Simulation summary

Fe5Si7 in I4mm, -3% biaxial strain in the (001) plane | PBEsol+DMFT | calculated bandgap energy: 0.0 eV